Simulation summary

Compound & Symmetry & Method & Result & experiment \\
\hline
Zn2SiO4-III & Pnma & r2SCAN+rVV10, quasi-harmonic to first order & mean linear thermal expansion coefficient at 300 K from r2SCAN 2.1 ×10⁻⁶ K⁻¹; mean linear CTE (300–1000 K, r2SCAN) 3.5 ×10⁻⁶ K⁻¹; Grüneisen γ (300 K, r²SCAN) 0.23; αV BT (300 K, r²SCAN) 0.53 MPa/K & Zn2SiO4 (R-3): linear thermal expansion coefficient = 3.18 10⁻⁶/K (298 to 1273 K); Zn2SiO4 (willemite, R-3): Grüneisen parameter = 0.52 (high-temperature limit, thermal expansion) \\
Ti2Ge & P63/mmc & r2SCAN+rVV10, quasi-harmonic to first order & mean linear thermal expansion coefficient at 300 K from r2SCAN 9.5 ×10⁻⁶ K⁻¹; mean linear CTE (300–1000 K, r2SCAN) 10.2 ×10⁻⁶ K⁻¹; Grüneisen γ (300 K, r²SCAN) 1.59; αV BT (300 K, r²SCAN) 3.90 MPa/K & - \\
U2RhC2 & I4/mmm & r2SCAN, quasi-harmonic to first order & mean linear thermal expansion coefficient at 300 K from r2SCAN 6.8 ×10⁻⁶ K⁻¹; mean linear CTE (300–1000 K, r2SCAN) 7.5 ×10⁻⁶ K⁻¹; Grüneisen γ (300 K, r²SCAN) 1.34; αV BT (300 K, r²SCAN) 3.24 MPa/K & - \\
SmCuIn2 & Cmcm & r2SCAN, quasi-harmonic to first order & mean linear thermal expansion coefficient at 300 K from r2SCAN 16.49 ×10⁻⁶ K⁻¹; mean linear CTE (300–1000 K, r2SCAN) 16.9 ×10⁻⁶ K⁻¹; Grüneisen γ (300 K, r²SCAN) 1.95; αV BT (300 K, r²SCAN) 3.62 MPa/K & - \\
ThCu2Si2 & I4/mmm & r2SCAN, quasi-harmonic to first order & mean linear thermal expansion coefficient at 300 K from r2SCAN 10.9 ×10⁻⁶ K⁻¹; mean linear CTE (300–1000 K, r2SCAN) 11.6 ×10⁻⁶ K⁻¹; Grüneisen γ (300 K, r²SCAN) 1.92; αV BT (300 K, r²SCAN) 4.40 MPa/K & - \\
ZrGeSi & Cmcm & r2SCAN, quasi-harmonic to first order & mean linear thermal expansion coefficient at 300 K from r2SCAN 9.5 ×10⁻⁶ K⁻¹; mean linear CTE (300–1000 K, r2SCAN) 10.14 ×10⁻⁶ K⁻¹; Grüneisen γ (300 K, r²SCAN) 1.58; αV BT (300 K, r²SCAN) 3.40 MPa/K & - \\
HfNi5 & F-43m & r2SCAN, quasi-harmonic to first order & mean linear thermal expansion coefficient at 300 K from r2SCAN 10.32 ×10⁻⁶ K⁻¹; mean linear CTE (300–1000 K, r2SCAN) 10.9 ×10⁻⁶ K⁻¹; Grüneisen γ (300 K, r²SCAN) 1.91; αV BT (300 K, r²SCAN) 6.18 MPa/K & - \\
Ta4N5 & I4/m & r2SCAN, quasi-harmonic to first order & mean linear thermal expansion coefficient at 300 K from r2SCAN 5.6 ×10⁻⁶ K⁻¹; mean linear CTE (300–1000 K, r2SCAN) 6.7 ×10⁻⁶ K⁻¹; Grüneisen γ (300 K, r²SCAN) 1.82; αV BT (300 K, r²SCAN) 5.07 MPa/K & - \\
Sc3Al5O12 & Ia-3d & r2SCAN, quasi-harmonic to first order & mean linear thermal expansion coefficient at 300 K from r2SCAN 8.3 ×10⁻⁶ K⁻¹; mean linear CTE (300–1000 K, r2SCAN) 10.0 ×10⁻⁶ K⁻¹; Grüneisen γ (300 K, r²SCAN) 1.66; αV BT (300 K, r²SCAN) 4.71 MPa/K & - \\
rutile GeO2 & - & r2SCAN, quasi-harmonic to first order & mean linear thermal expansion coefficient at 300 K from r2SCAN 5.3 ×10⁻⁶ K⁻¹; mean linear CTE (300–1000 K, r2SCAN) 7.0 ×10⁻⁶ K⁻¹; Grüneisen γ (300 K, r²SCAN) 1.25; αV BT (300 K, r²SCAN) 3.75 MPa/K; linear thermal expansion coefficient along the a axis at 300 K (r2SCAN) 6.9 ×10⁻⁶ K⁻¹; r2SCAN lattice thermal expansion coefficient (1/b)(db/dT) at 300 K 6.9 ×10⁻⁶ K⁻¹ & linear thermal expansion coefficient = 4.51 10⁻⁶/K (tetragonal, 300 K, directional average), Grüneisen parameter = 1.166 (rutile, 293 K, thermal, from Hill average bulk modulus, ultrasonic pulse), linear thermal expansion coefficient = 7.01 10⁻⁶/K (tetragonal, in the basal plane, 300 K) \\
ZnAlPS & Pmm2 & r2SCAN+rVV10, quasi-harmonic to first order & mean linear thermal expansion coefficient at 300 K from r2SCAN 5.8 ×10⁻⁶ K⁻¹; mean linear CTE (300–1000 K, r2SCAN) 6.8 ×10⁻⁶ K⁻¹; Grüneisen γ (300 K, r²SCAN) 0.79; αV BT (300 K, r²SCAN) 1.41 MPa/K & - \\
Y2Ni2Al & Immm & r2SCAN, quasi-harmonic to first order & mean linear thermal expansion coefficient at 300 K from r2SCAN 12.61 ×10⁻⁶ K⁻¹; mean linear CTE (300–1000 K, r2SCAN) 13.3 ×10⁻⁶ K⁻¹; Grüneisen γ (300 K, r²SCAN) 1.66; αV BT (300 K, r²SCAN) 3.54 MPa/K & - \\